Simulation summary

## ZrScRu7 in Cm
DFT (PBEsol) results
calculated bandgap energy: 0.0 eV

## Sb2Se2Te in R3m, +2.25% shear strain between [11-20] and [1-100]
B1WC results
calculated bandgap energy: 0.8 eV